At the optB88-vdW level, monoclinic AgGa₄Al₃ (No. 12) shows a near-Fermi-level density of states (DOS, window half-width ≈ 0.2 eV) of 0.394 states/eV per atom. According to r²SCAN+SOC, the (001) facet of tetragonal PtCu₂ (No. 141) (22.3 Å film) has a near-Fermi-level density of states (DOS, window half-width ≈ 0.2 eV) of 0.497 states/eV per atom. At the GGA-PBEsol level, SrRh2SiAs (I4mm) shows a near-Fermi-level density of states (DOS, window half-width ≈ 0.2 eV) of 0.525 states/eV per atom, a shear modulus (VRH average) of 62.77 GPa, an aggregate Young's modulus Y (VRH) of 155.1 GPa, an elastic modulus C11 of 195.4 GPa, an elastic modulus C12 of 70.80 GPa and an elastic modulus C13 of 67.95 GPa. At the HSE level, the (101) surface of Sr2Pd (I4/mcm) (7.6 Å film) (remark: doubtful: the cell's symmetry or starting geometry may have kept it from a lower structure) shows a near-Fermi-level density of states (DOS, window half-width ≈ 0.2 eV) of 0.597 states/eV per atom.